Compound, Symmetry, System, Method, Remark, Defect formation energy [eV]
Zn8SSe7, P3m1, "neutral Se vacancy (site 1 of 7), 48-atom cell, from the pure elements", MS0, doubtful: it includes the strain energy of another functional's geometry, 3.79
Sc4Rh2CoPd, R-3m, "neutral B interstitial (B_i), 32 atoms per supercell, pure elements as reference", GGA-PBEsol, -, 1.10
Pt8Sb, I4/mmm, "neutral Pt vacancy (next to 11 Pt and 1 Sb), 27-atom cell, Sb-rich", r²SCAN+rVV10+SOC, doubtful: it includes the strain energy of another functional's geometry, 0.98
Sn3Ge5Se5Te3, Cm, "neutral Se vacancy (V_Se) (site 1 of 4), 32 atoms per supercell, pure elements as reference", HSE, doubtful: it includes the strain energy of another functional's geometry, 2.07
Mn2Au3Al, P4mm, "neutral Al vacancy (V_Al), 24 atoms per supercell, pure elements as reference", r²SCAN, -, 0.71
HfTiGe2O8, Imm2, "neutral O vacancy (V_O) (site 1 of 4), 24 atoms per supercell, pure elements as reference", r²SCAN, -, 4.91
Sc5AlN6, Cmmm, "neutral Li interstitial (Li_i), 24 atoms per supercell, pure elements as reference", vdW-DF2, doubtful: it includes the strain energy of another functional's geometry, 3.16
Mg2Sc2Au2AgZn, P-4m2, "neutral Au vacancy (V_Au) (site 2 of 2), 32 atoms per supercell, pure elements as reference", r²SCAN, -, 2.34